r²SCAN predicts that Ca2Pd4Sn3Ge (space group P-4m2) has a density of states at the Fermi level of 0.43 per eV per atom.
r²SCAN gives CuPd2S4 (space group Cmmm) a density of states at the Fermi level of 0.18 per eV per atom.